Calculated properties

Compound & Space group & Case & Method & Remark & Isotropic hyperfine parameter a for zirconium-91 [MHz] \\
\hline
ordered Hf$_{0.5}$Zr$_{0.5}$O$_2$ & Pc, no. 7 & F-C pair (F$_\text{O}$–C$_\text{O}$), polar orthorhombic phase, Hf and Zr in alternate (001) planes, charge -2, spin 1/2, on the O site with 1 Hf and 2 Zr at a mean 2.11 Å and the O site with 2 Hf and 2 Zr at a mean 2.19 Å, about C1 symmetry, nucleus: Zr with 7 O at 2.08 to 2.22 Å, 3.31 Å from the atom with the most spin & HSE & hardly checked against measurements for such a metal; much of the isotropic part may be the PAW potential's error; the isotropic part is numerically unsure by about 3 MHz; the orbital term is left out, and may be large; the isotropic part lacks core polarization & 21.6 \\
zircon-type ZrSiO$_4$ & - & Al-Al pair (Al$_\text{Si}$–Al$_\text{Si}$), charge -1, spin 1/2, about Cs symmetry, nucleus: Zr with 8 O at 2.11 to 2.34 Å, 2.34 Å from the atom with the most spin & r2SCAN on HSE06 geometries & this charge is never the stable one; the isotropic part is numerically unsure by about 3 MHz; the isotropic part lacks core polarization; in a test radical the isotropic part was over 25% off the all-electron value & 5.35 \\
ferroelectric orthorhombic HfO$_2$ & - & Zr-La pair (Zr$_\text{Hf}$–La$_\text{Hf}$), charge 0, spin 1/2, about C1 symmetry, nucleus: Zr with 7 O at 1.98 to 2.31 Å, part of the defect, 3.69 Å from the atom with the most spin & PBEsol on HSE06 geometries & a lower, rearranged state exists; the isotropic part is numerically unsure by about 3 MHz; the electron may be partly the host's own; the isotropic part lacks core polarization & 0.10 \\
monoclinic ZrO$_2$ & P2$_1$/c, no. 14 & N-Hf pair (N$_\text{O}$–Hf$_\text{Zr}$), charge 0, spin 1/2, on the O site with 3 Zr at a mean 2.09 Å, about C1 symmetry, nucleus: Zr with 6 O at 2.04 to 2.27 Å and 1 N at 2.20 Å, 2.2 Å from the atom with the most spin & PBEsol on HSE06 geometries & this charge is never the stable one; the isotropic part is numerically unsure by about 3 MHz; the isotropic part lacks core polarization & 8.78 \\
beta-Ga$_2$O$_3$ & C2/m, no. 12 & Zr-Ca pair (Zr$_\text{Ga}$–Ca$_\text{Ga}$), charge +1, spin 1/2, on the Ga site with 6 O at a mean 2.00 Å and the Ga site with 6 O at a mean 2.00 Å, about C1 symmetry, nucleus: Zr with 6 O at 1.96 to 2.18 Å, part of the defect, 5.15 Å from the atom with the most spin & PBEsol on HSE06 geometries & the isotropic part is numerically unsure by about 3 MHz; the isotropic part lacks core polarization & 0.12 \\
alpha-quartz SiO$_2$ & P3$_2$21, no. 154 & K-Zr pair (K$_\text{i}$–Zr$_\text{Si}$), charge 0, spin 1/2, about C1 symmetry, nucleus: Zr with 4 O at 1.98 to 2.03 Å, part of the defect and with the most spin & r2SCAN on HSE06 geometries & hardly checked against measurements for such a metal; this charge is never the stable one; much of the isotropic part may be the PAW potential's error; the isotropic part is numerically unsure by about 3 MHz; the orbital term is left out, and may be large; the isotropic part lacks core polarization; in a test radical the isotropic part was over 25% off the all-electron value & -374 \\
wurtzite AlN & - & N-Zr pair (N$_\text{i}$–Zr$_\text{Al}$), charge -1, spin 1/2, about C1 symmetry, nucleus: Zr with 5 N at 2.04 to 2.13 Å, part of the defect, 2.04 Å from the atom with the most spin & HSE & this charge is never the stable one; the isotropic part is numerically unsure by about 3 MHz; the isotropic part lacks core polarization & 20.0 \\